Simulation summary

compound	system	method	remark	high-frequency dielectric constant perpendicular to the c axis	out-of-plane optical dielectric constant (parallel to c)
wurtzite Al₀.₇₅Sc₀.₂₅N in which Ca replaces 18.8% of the cations and 6.25% of the N sites are left vacant for charge compensation	0 GPa, Al₂₇Sc₁₂Ca₉N₄₅ quasirandom supercell, single configuration	r2SCAN+rVV10	this method missed its lab check	5.15	5.63